amorphous InGaZnO4 (cooled at 270 K/ps), In atom (neighbours O at 2.10, 2.12, 2.14 and 2.14 Å; nearest metal In at 3.13 Å; 2.18 Å from the defect) with the most spin in its sphere at an O vacancy (charge +1; the missing O was bonded to 2 In, 1 Ga and 1 Zn; nearest metals Ga at 1.9 Å, Zn at 2.0 Å, In at 2.2 Å, In at 2.3 Å and Ga at 3.7 Å); HSE06 on r²SCAN geometries (remark: not checked against measurements; a learned potential made the glass; it may ionize in a larger cell; this method's Ga and In couplings were 30 to 70% too small in two measured radicals; the isotropic part lacks core polarization; this form is never the stable one in HSE06); Fermi contact term for ¹¹⁵In: 1659 MHz; ¹¹⁵In hyperfine interaction along the principal axis of weakest coupling: 1631 MHz; A_mid(¹¹⁵In) (hyperfine principal value of intermediate magnitude): 1634 MHz; strongest principal hyperfine coupling to the indium-115 nucleus: 1713 MHz
In-Ga-Zn oxide (amorphous, 2:1:1 metal atomic ratio), In atom (neighbours O at 2.11, 2.13, 2.16, 2.18 and 2.34 Å; nearest metal Zn at 2.96 Å; 2.08 Å from the defect) with the most spin in its sphere at an O vacancy (charge +1; the missing O was bonded to 3 In and 1 Zn; nearest metals In at 2.1 Å, Zn at 2.2 Å, In at 2.2 Å, In at 2.6 Å and Ga at 3.3 Å); LAK on r²SCAN geometries (remark: not checked against measurements; a learned potential made the glass; it may ionize in a larger cell; the isotropic part lacks core polarization; this form is never the stable one in HSE06); Fermi contact term for ¹¹⁵In: 1571 MHz; ¹¹⁵In hyperfine interaction along the principal axis of weakest coupling: 1522 MHz; A_mid(¹¹⁵In) (hyperfine principal value of intermediate magnitude): 1523 MHz; strongest principal hyperfine coupling to the indium-115 nucleus: 1669 MHz
In-Ga-Zn oxide (amorphous, 1:3:2 metal atomic ratio), In atom (neighbours O at 2.04, 2.08, 2.08 and 2.14 Å; H at 2.17 Å; nearest metal Ga at 3.10 Å; 2.17 Å from the defect) at interstitial H (charge 0; as H on metal; nearest metals Zn at 1.6 Å, In at 2.2 Å, Ga at 2.5 Å, Ga at 3.1 Å and Ga at 3.2 Å); HSE06 on r²SCAN geometries (remark: a learned potential made the glass; the structure isn't a minimum in HSE06; this method's Ga and In couplings were 30 to 70% too small in two measured radicals; the isotropic part lacks core polarization; this form is never the stable one in HSE06); Fermi contact term for ¹¹⁵In: -90.9 MHz; ¹¹⁵In hyperfine interaction along the principal axis of weakest coupling: -89.1 MHz; A_mid(¹¹⁵In) (hyperfine principal value of intermediate magnitude): -91.3 MHz; strongest principal hyperfine coupling to the indium-115 nucleus: -92.5 MHz
amorphous In-Ga-Zn oxide (In:Ga:Zn = 3:1:2), In atom (neighbours O at 2.08, 2.11, 2.13, 2.21 and 2.22 Å; H at 2.08 Å; nearest metal Zn at 3.09 Å; 2.08 Å from the defect) at interstitial H (charge 0; as H on metal; nearest metals Zn at 1.9 Å, In at 2.1 Å, In at 2.4 Å, Zn at 2.8 Å and In at 3.3 Å); r²SCAN (remark: a learned potential made the glass; the structure isn't a minimum in HSE06; this method's Ga and In couplings were 30 to 70% too small in two measured radicals; the isotropic part lacks core polarization; this form is never the stable one in HSE06); Fermi contact term for ¹¹⁵In: -240 MHz; ¹¹⁵In hyperfine interaction along the principal axis of weakest coupling: -227 MHz; A_mid(¹¹⁵In) (hyperfine principal value of intermediate magnitude): -244 MHz; strongest principal hyperfine coupling to the indium-115 nucleus: -249 MHz
In-Ga-Zn oxide (amorphous, 3:2:1 metal atomic ratio), In atom (neighbours O at 2.11, 2.12, 2.17, 2.17 and 2.21 Å; nearest metal Ga at 3.06 Å; 2.15 Å from the defect) at an O vacancy (charge +1; the missing O was bonded to 1 In and 2 Ga; nearest metals In at 2.1 Å, Ga at 2.2 Å, Ga at 2.4 Å, Ga at 3.2 Å and In at 3.8 Å); LAK on r²SCAN geometries (remark: not checked against measurements; a learned potential made the glass; the isotropic part lacks core polarization; this form is never the stable one in HSE06); Fermi contact term for ¹¹⁵In: 62.0 MHz; ¹¹⁵In hyperfine interaction along the principal axis of weakest coupling: 56.0 MHz; A_mid(¹¹⁵In) (hyperfine principal value of intermediate magnitude): 57.0 MHz; strongest principal hyperfine coupling to the indium-115 nucleus: 72.0 MHz
a-In-Ga-O (cation ratio In:Ga = 1:2), In atom (neighbours O at 2.01, 2.03, 2.05, 2.27 and 2.31 Å; nearest metal Ga at 3.00 Å; 5.1 Å from the defect) at an O vacancy (charge +1; the missing O was bonded to 3 Ga; nearest metals Ga at 1.8 Å, Ga at 2.0 Å, Ga at 2.2 Å, In at 3.3 Å and Ga at 3.4 Å); HSE06 on r²SCAN geometries (remark: not checked against measurements; a learned potential made the glass; this method's Ga and In couplings were 30 to 70% too small in two measured radicals; the isotropic part lacks core polarization; this form is never the stable one in HSE06); Fermi contact term for ¹¹⁵In: 40.8 MHz; ¹¹⁵In hyperfine interaction along the principal axis of weakest coupling: 38.4 MHz; A_mid(¹¹⁵In) (hyperfine principal value of intermediate magnitude): 38.7 MHz; strongest principal hyperfine coupling to the indium-115 nucleus: 45.1 MHz
a-In-Zn-O (cation ratio In:Zn = 2:1), In atom (neighbours O at 2.12, 2.15, 2.19, 2.20 and 2.25 Å; nearest metal In at 3.17 Å; 4.87 Å from the defect) at an O vacancy (charge +1; the missing O was bonded to 3 In; nearest metals In at 1.9 Å, In at 2.1 Å, In at 2.2 Å, Zn at 3.5 Å and Zn at 3.6 Å); LAK on r²SCAN geometries (remark: not checked against measurements; a learned potential made the glass; the structure isn't a minimum in HSE06; it may ionize in a larger cell; the isotropic part lacks core polarization; this form is never the stable one in HSE06); Fermi contact term for ¹¹⁵In: 74.9 MHz; ¹¹⁵In hyperfine interaction along the principal axis of weakest coupling: 73.0 MHz; A_mid(¹¹⁵In) (hyperfine principal value of intermediate magnitude): 73.4 MHz; strongest principal hyperfine coupling to the indium-115 nucleus: 78.4 MHz
amorphous In-Ga oxide (In:Ga = 1:1), In atom (neighbours O at 2.07, 2.10, 2.10, 2.29, 2.32 and 2.55 Å; nearest metal Ga at 3.18 Å; 4.02 Å from the defect) at an O vacancy (charge +1; the missing O was bonded to 3 Ga; nearest metals Ga at 1.8 Å, Ga at 2.0 Å, Ga at 2.5 Å, In at 3.4 Å and Ga at 3.9 Å); HSE06 on r²SCAN geometries (remark: not checked against measurements; a learned potential made the glass; it may ionize in a larger cell; this method's Ga and In couplings were 30 to 70% too small in two measured radicals; the isotropic part lacks core polarization; this form is never the stable one in HSE06); Fermi contact term for ¹¹⁵In: 159 MHz; ¹¹⁵In hyperfine interaction along the principal axis of weakest coupling: 154 MHz; A_mid(¹¹⁵In) (hyperfine principal value of intermediate magnitude): 154 MHz; strongest principal hyperfine coupling to the indium-115 nucleus: 168 MHz
a-In-Zn-O (cation ratio In:Zn = 1:1), In atom (neighbours O at 2.07, 2.12, 2.24, 2.29, 2.29 and 2.42 Å; nearest metal Zn at 3.14 Å; 4.12 Å from the defect) at an O vacancy (charge +1; the missing O was bonded to 1 In and 2 Zn; nearest metals Zn at 1.8 Å, In at 2.0 Å, Zn at 2.3 Å, Zn at 3.4 Å and Zn at 3.5 Å); HSE06 on r²SCAN geometries (remark: not checked against measurements; a learned potential made the glass; this method's Ga and In couplings were 30 to 70% too small in two measured radicals; the isotropic part lacks core polarization; this form is never the stable one in HSE06); Fermi contact term for ¹¹⁵In: 22.4 MHz; ¹¹⁵In hyperfine interaction along the principal axis of weakest coupling: 20.6 MHz; A_mid(¹¹⁵In) (hyperfine principal value of intermediate magnitude): 20.6 MHz; strongest principal hyperfine coupling to the indium-115 nucleus: 25.9 MHz
In-Ga-Zn oxide (amorphous, 1:1:2 metal atomic ratio), In atom (neighbours O at 2.11, 2.12, 2.13, 2.16 and 2.21 Å; nearest metal Zn at 3.06 Å; 3.95 Å from the defect) at an O vacancy (charge +1; the missing O was bonded to 1 In and 2 Zn; nearest metals Zn at 1.7 Å, Zn at 2.2 Å, In at 2.2 Å, Zn at 2.8 Å and In at 3.2 Å); HSE06 on r²SCAN geometries (remark: not checked against measurements; a learned potential made the glass; it may ionize in a larger cell; this method's Ga and In couplings were 30 to 70% too small in two measured radicals; the isotropic part lacks core polarization; this form is never the stable one in HSE06); Fermi contact term for ¹¹⁵In: 105 MHz; ¹¹⁵In hyperfine interaction along the principal axis of weakest coupling: 104 MHz; A_mid(¹¹⁵In) (hyperfine principal value of intermediate magnitude): 104 MHz; strongest principal hyperfine coupling to the indium-115 nucleus: 106 MHz
a-In-Zn-O (cation ratio In:Zn = 5:1), In atom (neighbours O at 2.04, 2.04, 2.05 and 2.06 Å; H at 2.10 Å; nearest metal Zn at 3.10 Å; 2.1 Å from the defect) at interstitial H (charge 0; as H on metal; nearest metals Zn at 1.7 Å, In at 2.1 Å, In at 3.0 Å, In at 3.1 Å and In at 3.2 Å); r²SCAN (remark: a learned potential made the glass; the structure isn't a minimum in HSE06; this method's Ga and In couplings were 30 to 70% too small in two measured radicals; the isotropic part lacks core polarization; this form is never the stable one in HSE06); Fermi contact term for ¹¹⁵In: -193 MHz; ¹¹⁵In hyperfine interaction along the principal axis of weakest coupling: -180 MHz; A_mid(¹¹⁵In) (hyperfine principal value of intermediate magnitude): -199 MHz; strongest principal hyperfine coupling to the indium-115 nucleus: -200 MHz
In-Ga-Zn oxide (amorphous, 1:4:1 metal atomic ratio), In atom (neighbours O at 2.07, 2.08, 2.09, 2.10 and 2.29 Å; nearest metal Ga at 3.05 Å; 6.28 Å from the defect) at an O vacancy holding one H (charge 0; as H on metal; the missing O was bonded to 1 In, 1 Ga and 2 Zn; nearest metals Zn at 1.7 Å, Zn at 1.9 Å, Ga at 2.2 Å, In at 2.4 Å and Ga at 3.5 Å); HSE06 on r²SCAN geometries (remark: not checked against measurements; a learned potential made the glass; this method's Ga and In couplings were 30 to 70% too small in two measured radicals; the isotropic part lacks core polarization; this form is never the stable one in HSE06); Fermi contact term for ¹¹⁵In: 90.0 MHz; ¹¹⁵In hyperfine interaction along the principal axis of weakest coupling: 87.0 MHz; A_mid(¹¹⁵In) (hyperfine principal value of intermediate magnitude): 87.0 MHz; strongest principal hyperfine coupling to the indium-115 nucleus: 96.0 MHz